First-principles data

We ran dielectric-dependent range-separated hybrid r2SCAN on antimony atom replacing gallium in a free-standing GaSe monolayer (remark: such values missed their lab check) and found that its (0/−1) acceptor level above the valence band is 2.75 eV, its (0/−1) acceptor level below the conduction band is 0.99 eV, its charge-state transition energy E(0/-1) on the absolute vacuum scale is -4.05 eV, its (−1/−2) double acceptor level above the valence band is 3.49 eV, its (−1/−2) double acceptor level below the conduction band is 0.25 eV and its charge-state transition energy E(-1/-2) on the absolute vacuum scale is -3.31 eV.